Relaxed structures from a DFT study of these cases:
- (benzene)(1,3-cyclohexadiene)ruthenium adsorbed on a full inhibitor layer of aniline (bound by aniline → C6H6N* + ½ H2; 5.4 per nm²) on bare Cu(111)
- the reaction Ru(C6H6)(chd) → C12H13Ru* + H* (by C-H scission; Ru(C6H6)(chd) = (benzene)(1,3-cyclohexadiene)ruthenium) at a full inhibitor layer of aniline (bound by aniline → C6H6N* + ½ H2; 5.4 per nm²) on bare Cu(111)
- (benzene)(1,3-cyclohexadiene)ruthenium adsorbed on a full inhibitor layer of aniline (bound by aniline → C6H6N* + ½ H2; 5.4 per nm²), less one molecule per cell, on bare Cu(111)
- the reaction Ru(C6H6)(chd) → C12H13Ru* + H* (by C-H scission; Ru(C6H6)(chd) = (benzene)(1,3-cyclohexadiene)ruthenium) at a full inhibitor layer of aniline (bound by aniline → C6H6N* + ½ H2; 5.4 per nm²), less one molecule per cell, on bare Cu(111)

They can include metastable forms and reference structures, such as a clean host or a free molecule. Learned potentials proposed many of the starting structures, and made any amorphous part.

A slab (C60Cu108H62N8Ru), relaxed in r2SCAN+rVV10 with the first 54 atoms held:
239
Lattice="13.0813 0 0 -6.5407 11.3288 0 0 0 32.5" pbc="T T F"
Cu 2.907 0 6
Cu 7.267 0 6
Cu 11.628 0 6
Cu 0.727 1.259 6
Cu 5.087 1.259 6
Cu 9.448 1.259 6
Cu -1.454 2.518 6
Cu 2.907 2.518 6
Cu 7.267 2.518 6
Cu 0.727 3.776 6
Cu 5.087 3.776 6
Cu 9.448 3.776 6
Cu -1.454 5.035 6
Cu 2.907 5.035 6
Cu 7.267 5.035 6
Cu -3.634 6.294 6
Cu 0.727 6.294 6
Cu 5.087 6.294 6
Cu -1.454 7.553 6
Cu 2.907 7.553 6
Cu 7.267 7.553 6
Cu -3.634 8.811 6
Cu 0.727 8.811 6
Cu 5.087 8.811 6
Cu -5.814 10.07 6
Cu -1.453 10.07 6
Cu 2.907 10.07 6
Cu 1.454 0 8.056
Cu 5.814 0 8.056
Cu 10.174 0 8.056
Cu -0.727 1.259 8.056
Cu 3.634 1.259 8.056
Cu 7.994 1.259 8.056
Cu 1.454 2.518 8.056
Cu 5.814 2.518 8.056
Cu 10.174 2.518 8.056
Cu -0.727 3.776 8.056
Cu 3.634 3.776 8.056
Cu 7.994 3.776 8.056
Cu -2.907 5.035 8.056
Cu 1.454 5.035 8.056
Cu 5.814 5.035 8.056
Cu -0.727 6.294 8.056
Cu 3.634 6.294 8.056
Cu 7.994 6.294 8.056
Cu -2.907 7.553 8.056
Cu 1.454 7.553 8.056
Cu 5.814 7.553 8.056
Cu -5.087 8.811 8.056
Cu -0.727 8.811 8.056
Cu 3.634 8.811 8.056
Cu -2.907 10.07 8.056
Cu 1.454 10.07 8.056
Cu 5.814 10.07 8.056
Cu 8.682 0.004 10.064
Cu 6.528 1.211 10.09
Cu 2.172 1.282 10.141
Cu 10.898 1.257 10.099
Cu 4.347 2.502 10.085
Cu 8.716 2.522 10.085
Cu 6.491 3.75 10.093
Cu 10.895 3.746 10.09
Cu 2.183 3.78 10.109
Cu 0.016 5.045 10.078
Cu 4.327 5.007 10.133
Cu 8.746 4.997 10.131
Cu -2.225 6.278 10.095
Cu 2.192 6.319 10.123
Cu 6.561 6.274 10.088
Cu 0.025 7.546 10.133
Cu 4.369 7.541 10.079
Cu -2.193 8.792 10.071
Cu 2.173 8.8 10.079
Cu -0.04 10.045 10.131
Cu 4.387 10.04 10.065
Cu -4.353 10.055 10.115
Cu -6.518 11.32 10.097
Cu -2.229 11.306 10.127
Cu -0.022 2.475 10.159
Cu 8.72 7.544 10.154
Cu 6.539 8.746 10.168
Cu -1.433 5.039 12.023
Cu -1.442 7.5 12.041
Cu 2.92 10.159 11.977
Cu 11.632 0.007 12.064
Cu 5.085 1.216 12.063
Cu 9.417 1.226 12.084
Cu 7.256 2.446 12.063
Cu 0.715 3.761 12.071
Cu 7.257 4.927 12.051
Cu 5.123 6.25 12.054
Cu 3.027 7.662 12.131
Cu 7.261 10.015 12.076
Cu 2.824 0.077 12.202
Cu -1.452 2.532 12.238
Cu 2.957 2.609 12.169
Cu 5.115 3.741 12.235
Cu 9.43 3.664 12.235
Cu 2.847 5.163 12.182
Cu 9.436 6.216 12.246
Cu 0.705 6.301 12.242
Cu -3.616 8.789 12.172
Cu 0.793 8.8 12.179
Cu 5.152 8.819 12.236
Cu -1.552 10.03 12.152
Cu 0.678 11.308 12.232
Cu 0.691 1.24 12.284
Cu 7.276 7.436 12.297
N 3.957 3.323 13.817
N 1.892 5.991 13.827
N 3.89 8.598 13.777
N -2.622 9.368 13.834
N 0.551 10.062 13.764
N 1.82 0.753 13.886
N 10.765 3.309 13.854
H 7.26 4.256 13.928
N 8.369 6.76 13.893
H -2.335 4.314 14.043
H -1.503 6.873 13.997
H 3.4 9.475 13.971
H -0.355 9.632 13.962
H 3.507 4.199 14.081
H 2.332 6.881 14.054
H 7.135 9.662 14.097
H 5.153 0.894 14.198
H 2.278 1.613 14.182
H -3.057 10.228 14.165
H 0.729 3.582 14.251
H -4.305 7.62 14.254
H 11.602 0.784 14.377
H 5.115 6.247 14.369
H 8.34 0.981 14.54
C 7.586 4.648 14.899
C 4.326 2.716 15.027
C 8.138 5.929 15.002
C -1.683 7.374 14.955
C 4.286 8.129 15.039
C -2.257 8.65 14.988
C -5.633 10.116 15.045
C 1.077 10.347 15.043
C 1.516 0.046 15.058
C 4.923 1.455 15.108
C 10.899 2.691 15.106
C 1.556 5.412 15.056
C 0.972 4.147 15.155
C 4.893 6.884 15.228
C 8.206 0.249 15.335
C 11.373 1.383 15.261
H 6.997 2.841 15.873
H 0.419 8.479 15.867
C 7.417 3.83 16.003
H 3.591 9.902 16.032
H -0.91 5.712 16.054
C -1.346 6.7 16.119
C 0.864 9.44 16.089
C 4.07 3.395 16.228
H 3.609 4.373 16.192
H 10.246 4.437 16.167
C 1.836 6.104 16.247
H 2.286 7.086 16.198
H 6.774 8.428 16.158
C 4.037 8.924 16.167
C 7.227 9.407 16.213
C 1.865 0.578 16.311
C 5.238 0.899 16.34
C 10.631 3.431 16.268
C 8.481 6.367 16.292
C -2.484 9.214 16.252
H -2.943 10.19 16.313
H 2.347 1.546 16.357
H 0.241 2.616 16.441
C 0.688 3.596 16.392
H -4.176 7.354 16.415
H -0.842 11.252 16.381
C 11.611 0.862 16.523
C 5.208 6.448 16.507
C 8.505 0.586 16.647
H 5.676 5.483 16.63
H 5.464 11.188 16.613
H 8.906 1.566 16.856
C 7.765 4.281 17.271
C 8.287 5.562 17.405
C -1.562 7.283 17.363
C -2.135 8.547 17.416
C 4.347 8.479 17.44
C 1.174 9.778 17.395
C -5.508 9.948 17.448
C 4.976 1.581 17.522
C 4.396 2.842 17.454
C 10.868 2.905 17.528
C 1.547 5.547 17.482
C -4.928 11.21 17.484
C 0.969 4.287 17.567
C 4.93 7.231 17.622
C 11.374 1.618 17.667
C 1.717 11.026 17.686
H 7.635 3.639 18.132
H 0.983 9.059 18.185
H -1.292 6.748 18.266
H 4.137 9.122 18.287
H 1.893 0.331 18.431
H 4.194 3.404 18.359
H 10.658 3.515 18.4
H 8.564 5.942 18.383
H 1.777 6.118 18.376
H -2.326 9.027 18.37
H 7.388 9.387 18.357
H 5.222 1.13 18.477
H 0.721 3.842 18.524
H 11.581 1.202 18.647
H 5.187 6.878 18.614
H 1.946 11.309 18.707
H 5.707 4.784 19.277
H 2.588 2.404 19.583
H 6.552 2.438 19.861
C 5.96 4.509 20.295
H 2.06 4.724 20.349
C 2.749 2.681 20.618
C 6.435 3.206 20.618
C 2.428 3.992 21.056
H 3.478 0.722 21.214
H 5.203 6.275 21.252
C 5.741 5.346 21.437
C 3.234 1.724 21.544
Ru 4.564 3.541 21.585
C 6.604 2.983 22.023
H 7.617 6.073 22.201
H 6.783 1.952 22.324
C 2.678 4.364 22.396
C 6.79 5.427 22.528
H 8.387 3.955 22.736
H 2.505 5.386 22.708
C 3.487 2.109 22.88
C 7.3 4.023 22.878
C 3.206 3.43 23.324
H 6.356 5.909 23.407
H 3.934 1.4 23.565
H 7.115 3.8 23.932
H 3.405 3.72 24.346

A slab (C60Cu108H62N8Ru), relaxed in r2SCAN+rVV10 with the first 54 atoms held:
239
Lattice="13.0813 0 0 -6.5407 11.3288 0 0 0 32.5" pbc="T T F"
Cu 2.907 0 6
Cu 7.267 0 6
Cu 11.628 0 6
Cu 0.727 1.259 6
Cu 5.087 1.259 6
Cu 9.448 1.259 6
Cu -1.454 2.518 6
Cu 2.907 2.518 6
Cu 7.267 2.518 6
Cu 0.727 3.776 6
Cu 5.087 3.776 6
Cu 9.448 3.776 6
Cu -1.454 5.035 6
Cu 2.907 5.035 6
Cu 7.267 5.035 6
Cu -3.634 6.294 6
Cu 0.727 6.294 6
Cu 5.087 6.294 6
Cu -1.454 7.553 6
Cu 2.907 7.553 6
Cu 7.267 7.553 6
Cu -3.634 8.811 6
Cu 0.727 8.811 6
Cu 5.087 8.811 6
Cu -5.814 10.07 6
Cu -1.453 10.07 6
Cu 2.907 10.07 6
Cu 1.454 0 8.056
Cu 5.814 0 8.056
Cu 10.174 0 8.056
Cu -0.727 1.259 8.056
Cu 3.634 1.259 8.056
Cu 7.994 1.259 8.056
Cu 1.454 2.518 8.056
Cu 5.814 2.518 8.056
Cu 10.174 2.518 8.056
Cu -0.727 3.776 8.056
Cu 3.634 3.776 8.056
Cu 7.994 3.776 8.056
Cu -2.907 5.035 8.056
Cu 1.454 5.035 8.056
Cu 5.814 5.035 8.056
Cu -0.727 6.294 8.056
Cu 3.634 6.294 8.056
Cu 7.994 6.294 8.056
Cu -2.907 7.553 8.056
Cu 1.454 7.553 8.056
Cu 5.814 7.553 8.056
Cu -5.087 8.811 8.056
Cu -0.727 8.811 8.056
Cu 3.634 8.811 8.056
Cu -2.907 10.07 8.056
Cu 1.454 10.07 8.056
Cu 5.814 10.07 8.056
Cu 8.682 0.003 10.063
Cu 6.528 1.212 10.089
Cu 2.171 1.283 10.142
Cu 10.897 1.257 10.099
Cu 4.345 2.503 10.088
Cu 8.715 2.522 10.086
Cu 6.488 3.75 10.097
Cu 10.893 3.745 10.092
Cu 2.182 3.779 10.11
Cu 0.015 5.044 10.077
Cu 4.326 5.006 10.134
Cu 8.744 4.995 10.133
Cu -2.227 6.276 10.095
Cu 2.192 6.318 10.12
Cu 6.562 6.272 10.089
Cu 0.024 7.546 10.131
Cu 4.369 7.54 10.077
Cu -2.193 8.79 10.069
Cu 2.171 8.801 10.077
Cu -0.041 10.045 10.129
Cu 4.387 10.04 10.064
Cu -4.352 10.056 10.114
Cu -6.519 11.32 10.097
Cu -2.23 11.307 10.125
Cu -0.024 2.474 10.159
Cu 8.72 7.542 10.155
Cu 6.54 8.745 10.165
Cu -1.433 5.038 12.024
Cu -1.444 7.499 12.039
Cu 2.918 10.16 11.975
Cu 11.632 0.009 12.063
Cu 5.084 1.217 12.062
Cu 9.416 1.226 12.083
Cu 7.253 2.447 12.065
Cu 0.713 3.761 12.07
Cu 7.254 4.925 12.057
Cu 5.123 6.25 12.053
Cu 3.025 7.664 12.123
Cu -1.556 10.031 12.147
Cu 7.262 10.014 12.071
Cu 2.822 0.081 12.204
Cu -1.454 2.532 12.243
Cu 2.957 2.612 12.177
Cu 9.43 3.662 12.241
Cu 2.848 5.161 12.178
Cu 9.435 6.21 12.247
Cu 0.704 6.302 12.235
Cu -3.618 8.786 12.171
Cu 0.787 8.801 12.179
Cu 5.153 8.819 12.226
Cu 0.677 11.309 12.228
Cu 0.69 1.243 12.284
Cu 5.11 3.742 12.251
Cu 7.277 7.432 12.299
N 3.947 3.326 13.838
N 1.899 5.994 13.814
N 3.886 8.608 13.761
N -2.623 9.371 13.829
N 0.549 10.063 13.758
N 1.814 0.759 13.889
N 10.767 3.315 13.862
N 8.374 6.742 13.899
H 7.294 4.226 13.952
H -2.336 4.32 14.049
H -1.516 6.869 13.996
H 2.339 6.886 14.037
H 3.402 9.487 13.962
H -0.363 9.65 13.962
H 3.496 4.2 14.103
H 7.118 9.676 14.066
H 5.146 0.903 14.193
H 2.273 1.616 14.192
H -3.06 10.23 14.159
H 0.754 3.579 14.263
H 5.092 6.243 14.333
H -4.302 7.605 14.255
H 11.623 0.8 14.388
H 8.357 0.974 14.529
C 7.597 4.635 14.923
C 4.318 2.713 15.046
C 1.558 5.429 15.047
C 8.141 5.92 15.015
C -1.689 7.376 14.952
C 4.285 8.13 15.019
C -2.256 8.655 14.984
C -5.644 10.112 15.02
C 1.089 10.342 15.032
C 1.509 0.039 15.053
C 4.926 1.456 15.11
C 10.903 2.7 15.116
C 0.979 4.163 15.16
C 4.879 6.879 15.197
C 8.227 0.24 15.323
C 11.388 1.395 15.271
H 6.993 2.843 15.917
H 0.418 8.479 15.857
C 7.409 3.835 16.039
H 3.614 9.905 16.024
H -0.923 5.714 16.054
C -1.354 6.703 16.117
H 6.762 8.404 16.101
C 0.874 9.435 16.078
H 3.572 4.341 16.237
H 10.23 4.439 16.18
C 1.829 6.141 16.228
H 2.284 7.12 16.165
C 4.049 8.922 16.152
C -2.474 9.225 16.246
C 7.217 9.381 16.174
C 1.858 0.55 16.315
C 5.276 0.899 16.331
C 4.055 3.373 16.258
C 10.625 3.436 16.279
C 8.473 6.374 16.302
H -2.926 10.205 16.305
H 2.34 1.518 16.379
C 0.679 3.635 16.404
H -4.181 7.361 16.417
H -0.791 11.259 16.359
C 11.629 0.875 16.533
H 0.238 2.653 16.468
C 5.194 6.43 16.471
C 8.532 0.574 16.634
H 5.651 5.46 16.59
H 5.489 11.204 16.623
H 8.936 1.553 16.843
C 7.735 4.306 17.306
C 8.264 5.586 17.425
C -1.563 7.291 17.36
C 4.357 8.464 17.421
C -2.128 8.559 17.411
C 1.194 9.769 17.383
C -5.51 9.897 17.417
C 5.033 1.574 17.521
C 4.416 2.818 17.474
C 10.869 2.912 17.538
C 1.516 5.613 17.468
C -4.93 11.157 17.474
C 0.932 4.357 17.565
C 4.926 7.208 17.592
C 11.388 1.63 17.678
C 1.745 11.013 17.672
H 7.583 3.677 18.175
H 1.003 9.05 18.173
H -1.293 6.758 18.264
H 4.156 9.103 18.274
H 7.392 9.319 18.316
H 1.897 0.25 18.431
H 4.213 3.366 18.389
H 10.652 3.521 18.41
H 8.53 5.983 18.399
H 1.728 6.197 18.358
H -2.314 9.043 18.364
H 5.344 1.135 18.462
H 0.659 3.947 18.528
H 5.177 6.84 18.578
H 11.6 1.215 18.657
H 1.981 11.293 18.693
H 2.073 2.4 19.194
H 3.591 5.143 19.557
H 5.883 4.283 19.867
H 3.91 1.056 20.229
C 2.069 2.223 20.262
H 5.923 5.932 20.454
H 0.237 3.333 20.601
C 3.985 4.995 20.561
C 5.498 4.938 20.654
C 3.129 1.473 20.85
C 1.036 2.762 21.058
H 2.358 6.218 21.469
C 3.231 5.592 21.622
Ru 3.042 3.48 21.794
H 6.471 3.496 21.956
C 5.929 4.441 22.039
C 3.156 1.311 22.252
C 1.103 2.641 22.468
H 6.619 5.153 22.513
H 3.983 0.789 22.716
C 4.715 4.232 22.92
C 3.64 5.18 22.922
C 2.15 1.891 23.064
H 0.345 3.1 23.09
H 3.094 5.474 23.812
H 4.922 3.747 23.873
H 2.209 1.803 24.141

A slab (C54Cu108H56N7Ru), relaxed in r2SCAN+rVV10 with the first 54 atoms held:
226
Lattice="13.0813 0 0 -6.5407 11.3288 0 0 0 30" pbc="T T F"
Cu 2.907 0 6
Cu 7.267 0 6
Cu 11.628 0 6
Cu 0.727 1.259 6
Cu 5.087 1.259 6
Cu 9.448 1.259 6
Cu -1.454 2.518 6
Cu 2.907 2.518 6
Cu 7.267 2.518 6
Cu 0.727 3.776 6
Cu 5.087 3.776 6
Cu 9.448 3.776 6
Cu -1.454 5.035 6
Cu 2.907 5.035 6
Cu 7.267 5.035 6
Cu -3.634 6.294 6
Cu 0.727 6.294 6
Cu 5.087 6.294 6
Cu -1.454 7.553 6
Cu 2.907 7.553 6
Cu 7.267 7.553 6
Cu -3.634 8.811 6
Cu 0.727 8.811 6
Cu 5.087 8.811 6
Cu -5.814 10.07 6
Cu -1.453 10.07 6
Cu 2.907 10.07 6
Cu 1.454 0 8.056
Cu 5.814 0 8.056
Cu 10.174 0 8.056
Cu -0.727 1.259 8.056
Cu 3.634 1.259 8.056
Cu 7.994 1.259 8.056
Cu 1.454 2.518 8.056
Cu 5.814 2.518 8.056
Cu 10.174 2.518 8.056
Cu -0.727 3.776 8.056
Cu 3.634 3.776 8.056
Cu 7.994 3.776 8.056
Cu -2.907 5.035 8.056
Cu 1.454 5.035 8.056
Cu 5.814 5.035 8.056
Cu -0.727 6.294 8.056
Cu 3.634 6.294 8.056
Cu 7.994 6.294 8.056
Cu -2.907 7.553 8.056
Cu 1.454 7.553 8.056
Cu 5.814 7.553 8.056
Cu -5.087 8.811 8.056
Cu -0.727 8.811 8.056
Cu 3.634 8.811 8.056
Cu -2.907 10.07 8.056
Cu 1.454 10.07 8.056
Cu 5.814 10.07 8.056
Cu 8.686 -0.001 10.069
Cu 6.533 1.21 10.096
Cu 10.892 1.232 10.074
Cu 2.175 1.279 10.142
Cu -0.001 2.474 10.112
Cu 4.346 2.501 10.088
Cu 8.713 2.514 10.066
Cu 6.489 3.748 10.095
Cu 2.177 3.779 10.113
Cu 10.906 3.752 10.072
Cu 4.322 5.002 10.137
Cu 8.731 5.028 10.092
Cu 0.005 5.055 10.092
Cu -2.218 6.279 10.107
Cu 2.189 6.317 10.129
Cu 6.552 6.28 10.088
Cu 4.363 7.538 10.084
Cu 0.027 7.551 10.146
Cu -2.187 8.79 10.079
Cu 2.175 8.8 10.093
Cu -0.033 10.047 10.14
Cu 4.387 10.034 10.078
Cu -4.353 10.057 10.114
Cu -6.523 11.318 10.1
Cu -2.225 11.303 10.129
Cu -4.358 7.552 10.162
Cu 6.536 8.745 10.165
Cu 7.258 4.939 12.036
Cu 2.93 10.16 11.996
Cu 11.624 0.004 12.091
Cu 5.098 1.216 12.064
Cu 9.451 1.268 12.096
Cu 7.285 2.46 12.063
Cu 11.601 2.489 12.121
Cu 0.675 3.738 12.057
Cu 9.464 3.727 12.102
Cu -1.479 4.985 12.084
Cu 5.114 6.239 12.056
Cu -1.434 7.49 12.059
Cu 7.254 10.011 12.07
Cu 2.816 0.086 12.2
Cu 2.959 2.602 12.174
Cu 2.821 5.134 12.182
Cu 0.694 6.295 12.243
Cu 3.015 7.642 12.152
Cu -3.606 8.805 12.182
Cu 0.794 8.811 12.207
Cu 5.147 8.801 12.245
Cu -1.524 10.03 12.159
Cu 0.708 11.321 12.235
Cu 0.668 1.244 12.281
Cu 5.117 3.735 12.252
Cu 9.452 6.235 12.252
Cu 7.283 7.429 12.298
N 3.96 3.312 13.838
N 1.831 5.9 13.843
N 3.943 8.448 13.809
N -2.595 9.462 13.818
N 0.677 10.115 13.807
N 1.805 0.771 13.874
H 7.498 4.202 13.861
N 8.395 6.783 13.899
H -1.586 6.928 14.039
H 0.354 3.636 14.074
H 3.477 4.169 14.105
H 2.325 6.744 14.125
H 3.47 9.317 14.058
H 7.192 9.643 14.053
H -0.232 9.734 14.07
H -3.023 10.333 14.131
H 5.401 1.015 14.189
H 2.247 1.637 14.179
H 5.193 6.058 14.239
H -4.329 7.658 14.277
H 8.909 0.814 14.358
C 7.853 4.569 14.832
C 1.464 0.068 15.039
C 4.35 2.705 15.045
C 0.639 4.109 15.019
C 1.383 5.292 15.021
C 8.285 5.891 14.977
C -1.697 7.478 14.98
C 4.364 7.896 15.031
C -2.226 8.773 14.987
C -5.638 10.116 15.009
C 1.331 10.377 15.027
C 5.083 1.518 15.107
C 4.98 6.647 15.136
C 8.701 0.161 15.206
H 7.465 2.669 15.729
C 7.816 3.68 15.894
H 0.43 8.693 16.017
H -0.368 2.607 16.147
H -1.031 5.8 16.114
H 6.823 8.391 16.099
C 1.043 9.578 16.146
H 3.743 9.622 16.141
C 0.216 3.52 16.2
H 3.413 4.224 16.24
C -1.379 6.822 16.158
C 4.152 8.624 16.211
C -2.418 9.383 16.237
C 7.22 9.394 16.168
C 1.738 0.621 16.301
C 5.457 0.978 16.33
C 3.989 3.31 16.26
C 1.687 5.871 16.266
C 8.638 6.298 16.273
H 2.256 6.794 16.299
H -2.849 10.374 16.276
H 6.033 0.066 16.354
H 2.175 1.61 16.362
H 5.833 5.179 16.432
C 5.342 6.14 16.377
H -4.121 7.319 16.437
C 9.162 0.507 16.471
H 9.772 1.396 16.586
C 8.195 4.094 17.166
C 8.597 5.415 17.342
C 0.545 4.085 17.429
C 1.281 5.267 17.445
C -1.539 7.454 17.386
C 4.48 8.1 17.449
C -2.066 8.74 17.414
C -5.566 9.947 17.41
C 1.48 9.945 17.408
C 5.106 1.595 17.525
C 4.367 2.77 17.478
C 5.076 6.848 17.544
C -5.051 11.237 17.466
C 2.26 11.086 17.585
H -0.719 1.29 17.935
H 8.158 3.4 17.998
H 8.889 5.773 18.324
H -1.279 6.935 18.301
H 4.284 8.692 18.337
H 1.209 9.329 18.258
H 7.356 9.366 18.311
H 1.717 0.369 18.422
H 4.077 3.28 18.392
H 0.24 3.611 18.355
H 1.545 5.731 18.39
H -2.223 9.253 18.356
H 5.413 1.162 18.471
H 10.989 3.336 18.464
H 5.355 6.43 18.504
H 9.133 0.053 18.572
C 11.731 1.323 18.811
C 10.942 2.466 19.11
H 5.762 10.678 19.477
C 11.68 0.21 19.685
H 2.037 3.734 19.698
H 2.505 1.542 20.181
C 10.117 2.497 20.254
H 9.541 3.385 20.481
H -0.024 4.712 20.658
C 10.865 0.23 20.839
C 1.84 3.527 20.752
Ru -0.855 2.001 20.875
C 2.209 2.078 21.087
C 0.375 3.781 21.059
C 10.122 1.398 21.153
H 2.46 4.231 21.324
H 4.324 10.715 21.517
C 1.029 1.372 21.722
H 3.076 2.038 21.761
H 1.167 0.304 21.877
H 9.527 1.435 22.057
C -0.143 3.372 22.333
C 0.23 2.049 22.702
H -0.831 3.96 22.93
H -0.165 1.574 23.593

A slab (C54Cu108H56N7Ru), relaxed in r2SCAN+rVV10 with the first 54 atoms held:
226
Lattice="13.0813 0 0 -6.5407 11.3288 0 0 0 30" pbc="T T F"
Cu 2.907 0 6
Cu 7.267 0 6
Cu 11.628 0 6
Cu 0.727 1.259 6
Cu 5.087 1.259 6
Cu 9.448 1.259 6
Cu -1.454 2.518 6
Cu 2.907 2.518 6
Cu 7.267 2.518 6
Cu 0.727 3.776 6
Cu 5.087 3.776 6
Cu 9.448 3.776 6
Cu -1.454 5.035 6
Cu 2.907 5.035 6
Cu 7.267 5.035 6
Cu -3.634 6.294 6
Cu 0.727 6.294 6
Cu 5.087 6.294 6
Cu -1.454 7.553 6
Cu 2.907 7.553 6
Cu 7.267 7.553 6
Cu -3.634 8.811 6
Cu 0.727 8.811 6
Cu 5.087 8.811 6
Cu -5.814 10.07 6
Cu -1.453 10.07 6
Cu 2.907 10.07 6
Cu 1.454 0 8.056
Cu 5.814 0 8.056
Cu 10.174 0 8.056
Cu -0.727 1.259 8.056
Cu 3.634 1.259 8.056
Cu 7.994 1.259 8.056
Cu 1.454 2.518 8.056
Cu 5.814 2.518 8.056
Cu 10.174 2.518 8.056
Cu -0.727 3.776 8.056
Cu 3.634 3.776 8.056
Cu 7.994 3.776 8.056
Cu -2.907 5.035 8.056
Cu 1.454 5.035 8.056
Cu 5.814 5.035 8.056
Cu -0.727 6.294 8.056
Cu 3.634 6.294 8.056
Cu 7.994 6.294 8.056
Cu -2.907 7.553 8.056
Cu 1.454 7.553 8.056
Cu 5.814 7.553 8.056
Cu -5.087 8.811 8.056
Cu -0.727 8.811 8.056
Cu 3.634 8.811 8.056
Cu -2.907 10.07 8.056
Cu 1.454 10.07 8.056
Cu 5.814 10.07 8.056
Cu 8.685 -0.001 10.069
Cu 6.533 1.211 10.096
Cu 10.892 1.232 10.075
Cu 2.174 1.28 10.141
Cu -0.001 2.475 10.113
Cu 4.346 2.501 10.086
Cu 8.713 2.515 10.066
Cu 6.489 3.749 10.094
Cu 2.176 3.779 10.112
Cu 10.906 3.753 10.072
Cu 4.321 5.003 10.136
Cu 8.731 5.029 10.092
Cu 0.005 5.055 10.092
Cu -2.218 6.279 10.108
Cu 2.188 6.318 10.129
Cu 6.552 6.281 10.088
Cu 4.362 7.539 10.084
Cu 0.026 7.551 10.146
Cu -2.187 8.79 10.079
Cu 2.175 8.801 10.093
Cu -0.034 10.047 10.139
Cu 4.387 10.035 10.078
Cu -4.353 10.057 10.115
Cu -6.523 11.319 10.1
Cu -2.225 11.303 10.129
Cu -4.358 7.553 10.163
Cu 6.536 8.746 10.166
Cu 7.258 4.941 12.035
Cu 2.929 10.162 11.995
Cu 11.623 0.005 12.091
Cu 5.097 1.217 12.062
Cu 9.45 1.269 12.096
Cu 7.285 2.462 12.063
Cu 11.601 2.49 12.121
Cu 0.674 3.739 12.059
Cu 9.463 3.728 12.103
Cu -1.48 4.986 12.085
Cu 5.113 6.24 12.055
Cu -1.435 7.49 12.059
Cu 7.254 10.013 12.072
Cu 2.815 0.086 12.198
Cu 2.959 2.603 12.17
Cu 5.117 3.737 12.247
Cu 2.821 5.134 12.181
Cu 0.693 6.295 12.246
Cu 3.014 7.642 12.152
Cu -3.607 8.806 12.183
Cu 0.794 8.811 12.207
Cu 5.146 8.803 12.246
Cu -1.526 10.03 12.159
Cu 0.706 11.321 12.233
Cu 0.667 1.246 12.28
Cu 9.45 6.237 12.253
Cu 7.281 7.433 12.299
N 3.96 3.313 13.833
N 1.831 5.896 13.845
N 3.94 8.455 13.807
N -2.599 9.464 13.82
N 0.671 10.116 13.805
N 1.811 0.78 13.871
H 7.463 4.221 13.863
N 8.391 6.792 13.899
H -1.578 6.934 14.044
H 0.336 3.643 14.092
H 3.479 4.171 14.101
H 2.329 6.739 14.124
H 3.462 9.323 14.051
H -0.236 9.732 14.068
H 7.2 9.653 14.079
H -3.029 10.334 14.132
H 5.373 0.997 14.185
H 2.254 1.647 14.167
H 5.197 6.072 14.259
H -4.327 7.665 14.276
H 8.884 0.83 14.353
C 7.827 4.584 14.832
C 1.469 0.089 15.043
C 4.358 2.71 15.039
C 0.631 4.116 15.034
C 1.386 5.292 15.026
C 8.274 5.901 14.976
C -1.694 7.483 14.985
C 4.365 7.916 15.034
C -2.229 8.776 14.991
C -5.633 10.138 15.03
C 1.324 10.383 15.024
C 5.075 1.513 15.102
C 8.684 0.174 15.201
C 4.983 6.669 15.151
H 7.42 2.688 15.731
C 7.783 3.695 15.894
H 0.436 8.694 16.017
H -1.02 5.81 16.121
H 6.823 8.431 16.146
C 1.043 9.583 16.144
H 3.744 9.652 16.127
H -0.389 2.633 16.176
C 0.206 3.539 16.221
H 3.451 4.248 16.232
C -1.374 6.83 16.164
C 4.152 8.655 16.207
C -2.426 9.386 16.24
C 7.221 9.435 16.2
C 1.747 0.66 16.297
C 5.454 0.977 16.325
H 2.187 1.647 16.343
C 4.018 3.328 16.253
C 1.706 5.87 16.267
C 8.634 6.305 16.272
H 2.286 6.787 16.294
H -2.862 10.375 16.279
H 6.018 0.058 16.351
C 5.344 6.174 16.396
H -4.117 7.323 16.435
C 9.147 0.523 16.465
H 5.835 5.215 16.461
H 9.749 1.417 16.579
C 8.169 4.106 17.165
C 8.585 5.422 17.341
C 0.547 4.107 17.446
C -1.539 7.462 17.392
C -2.072 8.745 17.418
C -5.568 10.006 17.435
C 1.482 9.953 17.405
C 5.125 1.609 17.519
C 4.401 2.793 17.471
C 1.302 5.276 17.452
C 4.479 8.143 17.45
C -5.045 11.294 17.472
C 5.075 6.892 17.557
C 2.255 11.099 17.58
H -0.698 1.331 18.038
H 8.122 3.412 17.996
H 10.882 3.32 18.344
H 8.882 5.777 18.322
H -1.277 6.944 18.308
H 4.285 8.745 18.332
H 1.218 9.335 18.256
H 7.346 9.44 18.344
H 1.731 0.439 18.42
H 4.127 3.314 18.383
H 0.23 3.647 18.375
H 1.582 5.741 18.392
H -2.232 9.258 18.36
H 5.437 1.179 18.464
H 5.352 6.484 18.522
H 9.131 0.067 18.565
C 11.682 1.371 18.863
C 10.846 2.49 19.038
H 5.804 10.805 19.679
C 11.661 0.306 19.802
H 1.993 3.67 19.802
C 9.972 2.534 20.164
H 0.33 5.227 20.203
H 9.364 3.414 20.333
H 1.665 1.43 20.772
C 1.669 3.638 20.845
C 10.77 0.344 20.903
Ru -1.067 2.187 20.916
C 9.901 1.45 21.068
C 0.629 4.728 21.129
C 1.087 2.27 21.153
H 2.572 3.796 21.45
H 4.219 10.86 21.62
C -0.606 4.125 21.766
H 1.047 5.511 21.778
H 9.232 1.497 21.918
H -1.433 4.819 21.898
C 0.433 2.063 22.412
C -0.488 3.094 22.753
H 0.542 1.17 23.017
H -1.124 3.023 23.629
